Formula  Symmetry  Case  Method  Remark  Result
LaRu₂B₂  -  (010) thin film, ~9 Å thick, outermost La replaced by Y  GGA-PBEsol  -  calculated band gap 0.00 eV
ScTiN  Pnma  -  PET-OMat-S (machine-learned potential)  -  lowest optical phonon at the zone centre (negative if imaginary) -75.27 cm⁻¹
PtCu₂  P-3m1  (10-10) surface, 11.6 Å thin film  r²SCAN  -  mean distance to the nearest neighbour 2.524 Å; distance between the film's outermost nuclei 10.80 Å; shortest distance between two atoms 2.436 Å
Fr₂Se  -  (110) thin film, film thickness ~15 Å  r²SCAN  -  electron affinity 1.57 eV
NaBa₄Ta₃O₁₂  Im-3m  -  r²SCAN  -  volume 14.2 Å³ per atom
YTi2Ir2  I4/mmm  -  GGA-PBEsol  -  elastic constant C33 234.8 GPa; elastic constant C44 34.92 GPa; Poisson's ratio (Hill average) 0.390; longitudinal speed of sound in a polycrystal 4.548 km/s; transverse speed of sound in a polycrystal 1.931 km/s; elastic Debye temperature 244.6 K
L12 Ni₃Sn  Pm-3m  beryllium replacing nickel, 1 of 24 replaced  PET-OMat-S (machine-learned potential)  -  substitution energy 0.22 eV
ordered FeAsSb₀.₂₅P₀.₇₅  Cm  -  r²SCAN  -  mean distance from P to its 4 nearest neighbours 2.326 Å; mean distance from Sb to its 4 nearest neighbours 2.495 Å
Mg₈NiPd₅Cu₂  P2/m  -  MACE-MPA-0 (machine-learned potential)  -  volume 15.8 Å³ per atom
MgZn₅S₂Se₄  Cm  neutral magnesium antisite on the zinc site (site 5 of 5), 24-site supercell, all Δμ = 0 relative to the elemental phases  PET-OMat-S (machine-learned potential)  -  formation energy -1.00 eV
Fr2VOF5  I4mm  -  HSE06  -  lattice constant a 6.512 Å; lattice constant c 9.510 Å; density 5.006 g/cm³; mean distance to the nearest neighbour 2.116 Å; shortest distance between two atoms 1.591 Å
CaYPd5Si2  P4/mmm  neutral Si vacancy, 36-atom cell, from the pure elements  HSE06  doubtful: it includes the strain energy of another functional's geometry  formation energy 2.33 eV